AlB$_4$P$_3$As$_2$ in R3m, neutral Al vacancy defect (VAl), 70-site supercell, all Δμ = 0 relative to the elemental phases | HSE (remark: doubtful: it includes the strain energy of another functional's geometry) | E$_{form}$ 0.97 eV
(11-20) Sc$_4$Ru$_2$ZnGa surface in R-3m, 9.1 Å thin film | HSE | calculated E$_{gap}$ 0.00 eV
Cs$_2$Ba$_3$Cu$_2$Sb$_2$S$_{10}$ in P-1, Sn substituting for Sb (SnSb), 1 out of 4 | LDA | total magnetic moment per cell 0.936 Bohr magnetons | maximum atom-resolved spin moment 0.104 Bohr magnetons
WRhNi$_6$ in I4/mmm | r2SCAN+SOC | DOS near E$_F$ (about ±0.2 eV) 0.968 states/eV per atom | maximum atom-resolved spin moment 0.652 Bohr magnetons | maximum on-site orbital magnetic moment (absolute value) 0.049 Bohr magnetons
SnSi$_{11}$ in C222, neutral Sn-on-Si antisite (SnSi) (site 2 of 5), 48-atom simulation cell | HSE | calculated largest gap near E$_F$ 0.944 eV | calculated highest occupied to lowest unoccupied eigenvalue gap 0.944 eV
CdHgZn3Te5 in R3m, (11-20) surface, 8.8 Å film | HISS | calculated E$_{gap}$ 2.40 eV
Cu3Sn in P63/mmc, (10-10) surface, 4.8 Å film | HISS (remark: doubtful: it includes the strain energy of another functional's geometry) | E$_{surf}$ 0.89 J m⁻²
InGaTe$_3$ in P2$_1$/c | MACE-MPA-0 (machine-learned potential) | cell volume per atom 34.8 A^3/atom
CuSnSb in P3m1, (11-20) surface, 4.0 Å film | HSE (remark: doubtful) | DOS near E$_F$ (about ±0.2 eV) 0.438 states/eV per atom
(100) Ti$_2$Co$_2$In surface in P4/mbm, 10.5 Å thin film | r2SCAN+rVV10 | DOS near E$_F$ (about ±0.2 eV) 0.730 states/eV per atom
LaRuGe in P4/nmm, neutral H interstitial defect ($\mathrm{H_{i}}$), 24-atom simulation cell | v2-sregTM | DOS near E$_F$ (about ±0.4 eV) 0.657 states/eV per atom
TlO$_4$Br in Pnma, Cd substituting for Tl (CdTl), 1 out of 4 | TM | calculated largest gap near E$_F$ 0.582 eV | calculated highest occupied to lowest unoccupied eigenvalue gap 0.000 eV
NiGaF6 in R-3, Ge substituting for Ga, 1 in 4 | HSE | DOS near E$_F$ (about ±0.4 eV) 0.001 states/eV per atom | total magnetic moment per cell 5 Bohr magnetons | maximum atom-resolved spin moment 1.809 Bohr magnetons
TaW3Mo4 in P2/m | GGA-PBEsol | DOS near E$_F$ (about ±0.4 eV) 0.501 states/eV per atom | G$_{Hill}$ 134.1 GPa | modulus of elasticity (Hill average) 348.2 GPa | highest Gamma-point phonon wavenumber of the calculated cell 263.9 cm^-1 | polycrystalline Poisson's ratio ν (Hill average) 0.298 | longitudinal sound velocity v$_l$ (polycrystalline) 5.623 km/s
In2Al4P3As3 in P3m1, Ga substituting for In (next to 3 As and 1 P), 1 in 8 | DD-r2SCANH | calculated largest gap near E$_F$ 1.979 eV | calculated highest occupied to lowest unoccupied eigenvalue gap 1.979 eV
Pu4AsP3 in Pm-3m | r²SCAN | cell volume per atom 24.0 A^3/atom
wurtzite BP in P6$_3$mc | r²SCAN | unit-cell edge length a 3.191 Å | c lattice constant 5.296 Å
SnAg₂BeS₄ in No. 121, (100) facet, 7.9 Å thick | GGA-PBEsol | E$_{vac}$ − E$_{VBM}$ 5.29 eV
InGa$_3$Se$_4$ in P2/m, nanosheet, 1-layer-thick film | r2SCAN-L (remark: doubtful) | hole effective mass (harmonic mean over directions) 3.310 mₑ
Ba2GaSn6 in Fm-3m | r2SCAN+SOC (remark: doubtful: it includes the strain energy of another functional's geometry) | ΔE$_f$ -0.35 eV per atom
RuInPb in Imma | r2SCAN+SOC | DOS near E$_F$ (about ±0.4 eV) 0.665 states/eV per atom
Y$_6$NiI$_{10}$ in P-1, Hf substituting for Y (HfY) (site 1 of 3), 1 out of 12 | GGA-PBEsol | ΔE$_{sub}$ 1.84 eV
Y2ZnAl in P4/mmm, neutral H interstitial, 32-atom cell, from the pure elements | PET-OMat-S (machine-learned potential) | E$_{form}$ -0.29 eV
(11-20) PdAs$_2$O$_6$ surface in P-31m, 7.4 Å thin film | r²SCAN | average nearest-neighbor distance 1.816 Å | film thickness (nucleus to nucleus) 6.601 Å | shortest interatomic distance d$_{min}$ 1.702 Å